DFT results

LaNiRhIn (Pmma)
functional: r2SCAN meta-GGA
elastic modulus c<sub>11</sub>: 154 GPa
elastic modulus c<sub>12</sub>: 58.8 GPa
elastic modulus c<sub>13</sub>: 36.5 GPa
elastic modulus c<sub>22</sub>: 159 GPa
elastic modulus c<sub>23</sub>: 64.4 GPa
elastic modulus c<sub>33</sub>: 127 GPa

Au<sub>2</sub>Ag<sub>2</sub>Ca<sub>7</sub> (Imm2)
functional: r2SCAN meta-GGA
silver electric field gradient (V<sub>zz</sub>): -3.94 ×10²¹ V/m²
EFG asymmetry parameter η at the Ag site: 0.38